Calculated properties

## Au5In (Cmmm)
DFT-r2SCAN results
C44: 31.0 GPa
C55: 20.6 GPa
C66: 19.4 GPa

## In2Se (Pnnm)
r²SCAN+rVV10 results
crystal density: 6.15 g/cc
expt.: In2Se (phase not stated): density = 6.17 g/cm³

## GdTa6Cl18 (No. 148)
r²SCAN+rVV10 shifted to the HSE06 gap results
n_o(589 nm): 1.71
refractive index n_c at 589 nm: 1.80

## C15 NpFe2 (No. 227)
DFT-r2SCAN results
intensity reflection coefficient at 450 nm: 55 %
intensity reflection coefficient at 550 nm: 63 %
intensity reflection coefficient at 633 nm: 60 %
intensity reflection coefficient at 650 nm: 60 %